the hexagonal BiC2GaSc4(11-20) surface [P-6m2] (d_slab = 6.7 Å) was studied in PBEsol, where its work function equals 2.93 eV.
A (110) film of ScAg8Zn2 (about 8 Å thick (on the ordered crystal's own axes), with Cu for the outermost Ag) was studied in HSE06, where its work function equals 4.30 eV.
The (10-10) surface of TiRuP [P-62m] (21.5 Å film) was studied in HSE06, where its work function equals 3.86 eV.
the tetragonal Pd3Ta2(110) surface [I4/mmm] (d_slab = 7.9 Å) was studied in PBEsol, where its work function equals 4.50 eV.
the rhombohedral BaLa2Pt(11-20) surface [R-3m] (d_slab = 6.3 Å) was studied in HSE06, where its work function equals 2.65 eV.
Within r2SCAN, the hexagonal ordered W0.5Mo0.5Ge(11-20) surface [P-6m2] (d_slab = 9.5 Å) is found to have a work function of 4.48 eV.
Within PBEsol, a (001)-cut slab of Ga2Ge4Ir4Sr (approximately 9 Å thick, indexed in the unit cell of the ordered structure) is found to have a work function of 4.86 eV.
Within PBEsol, the tetragonal Hf4RhZr(110) surface [P4/mmm] (d_slab = 9.1 Å) is found to have a work function of 4.02 eV.
Within PBEsol, the tetragonal CoFe4Zr5(110) surface [P4/mmm] (d_slab = 8.8 Å) is found to have a work function of 4.12 eV.
the tetragonal Al4Cu2Ir2Ru(100) surface [I-4m2] (d_slab = 8.1 Å) was studied in optB88-vdW, where its work function equals 4.27 eV.
Within r2SCAN, the hexagonal Fe2MnNi(11-20) surface [P-6m2] (d_slab = 7.3 Å) (remark: doubtful) is found to have a work function of 3.96 eV.
the cubic FeMnTa2(110) surface [Fm-3m] (d_slab = 4.3 Å) was studied in mBEEF, where its work function equals 4.58 eV.